Simulation summary

formula; symmetry; system; method; remark; result
La3SnO3; C2/m; gallium on the tin site, 1 of 4 replaced; DFT-HSE06; doubtful; energy of substitution 0.7 eV
hafnium titanate (HfTiO4); Pnc2; scandium on the titanium site, 1 of 4 replaced; LAK; -; "net μ_spin per cell 1 μ_B; max. atomic spin moment ms 0.168 μ_B"
RuFe2Al3; P4/mmm; (110) facet, d_slab = 4.1 Å; PBEsol+DMFT; -; "largest persistent d-electron local moment in the paramagnet 1.773 μ_B; maximum equal-time d-shell moment 2.285 μ_B; mass enhancement m*/m 3.592"
V8Sn; -; film with its surfaces parallel to the (101) planes, approximately 12 Å thick, {310} in cubic notation, with lead replacing the outermost tin; DFT-HSE06; -; computed energy band gap 0.0 eV
MnRhCoGa; F-43m; -; DFT-PBEsol; -; lattice parameter a 5.821 Å
HfTiPd2Ge4; P4mm; -; DFT-HSE06; -; DOS near EF (about ±0.4 eV) 0.437 states/eV per atom
Hf2V3Rh; R-3m; -; DFT-HSE06; doubtful: the average over energy may be far from the value at the Fermi level itself, and can even change the other way; DOS near EF (about ±0.4 eV) 0.476 states/eV per atom
Cu4CoSnSiS7; P1; -; DFT-HSE06; not the ground state; computed energy band gap 1.7 eV